Simulation summary

Formula  Symmetry  Functional  Result
La2Mg5Zn12  R-3m  r2SCAN  plasma frequency 3.68 eV; rms Fermi velocity 5.70 ×10⁵ m/s; resistivity times mean free path 21.9 ×10⁻¹⁶ Ω m²; lowest plasma frequency 3.56 eV; highest plasma frequency 3.92 eV; resistivity times mean free path along best axis 20.4 ×10⁻¹⁶ Ω m²
SrScPt2In  I-4m2, #119  r2SCAN  plasma frequency 4.01 eV; rms Fermi velocity 4.99 ×10⁵ m/s; resistivity times mean free path 16.0 ×10⁻¹⁶ Ω m²; lowest plasma frequency 4.01 eV; highest plasma frequency 4.02 eV; resistivity times mean free path along best axis 15.5 ×10⁻¹⁶ Ω m²
BaCa4Au4  P42/n, #86  r2SCAN  plasma frequency 2.11 eV; rms Fermi velocity 2.69 ×10⁵ m/s; resistivity times mean free path 33.3 ×10⁻¹⁶ Ω m²; lowest plasma frequency 2.00 eV; highest plasma frequency 2.32 eV; resistivity times mean free path along best axis 29.2 ×10⁻¹⁶ Ω m²
BaCo2Al5  Immm  r2SCAN  plasma frequency 3.42 eV; rms Fermi velocity 4.20 ×10⁵ m/s; resistivity times mean free path 18.9 ×10⁻¹⁶ Ω m²; lowest plasma frequency 1.95 eV; highest plasma frequency 4.63 eV; resistivity times mean free path along best axis 10.7 ×10⁻¹⁶ Ω m²
CePd2In  P63/mmc, #194  r2SCAN  plasma frequency 3.96 eV; rms Fermi velocity 4.48 ×10⁵ m/s; resistivity times mean free path 15.2 ×10⁻¹⁶ Ω m²; lowest plasma frequency 2.98 eV; highest plasma frequency 4.36 eV; resistivity times mean free path along best axis 12.8 ×10⁻¹⁶ Ω m²
BaLaIn2Sn2  P-3m1  r2SCAN  plasma frequency 3.23 eV; rms Fermi velocity 5.97 ×10⁵ m/s; resistivity times mean free path 29.1 ×10⁻¹⁶ Ω m²; lowest plasma frequency 3.09 eV; highest plasma frequency 3.49 eV; resistivity times mean free path along best axis 26.0 ×10⁻¹⁶ Ω m²
WRu4Al3  I4/mmm, #139  r2SCAN  plasma frequency 4.01 eV; rms Fermi velocity 5.68 ×10⁵ m/s; resistivity times mean free path 18.9 ×10⁻¹⁶ Ω m²; lowest plasma frequency 3.31 eV; highest plasma frequency 4.32 eV; resistivity times mean free path along best axis 17.7 ×10⁻¹⁶ Ω m²
TaFe4Ni  F-43m, #216  r2SCAN  plasma frequency 3.05 eV; rms Fermi velocity 3.17 ×10⁵ m/s; resistivity times mean free path 21.0 ×10⁻¹⁶ Ω m²; spin polarisation of current 55 %